hybrid DFT (HSE06) run on NaBa4B3N6 (Im-3m) finished: computed minimum direct energy gap = 3.73 eV, computed Eg^SOC = 3.12 eV
hybrid DFT (HSE06) run on Li4Cu2AlSn2BS10 (P2221) finished: ρ = 3.20 g/cm3, formation energy with respect to competing phases = 39 meV atom⁻¹
RPBE run on PdHf2Te2 (I4/mmm), (0 0 1)-oriented surface, slab: large finished: energy of hydrogen adsorption with the revised Perdew–Burke–Ernzerhof (RPBE) functional = -0.03 eV, ΔE_ads(OOH) at the RPBE level = 4.21 eV, ΔE_H* − ΔE_OOH* from RPBE = -4.25 eV
DFT (r2SCAN) run on ReGaSi (P4/nmm), (110) surface finished: specific surface energy = 2.15 J/m^2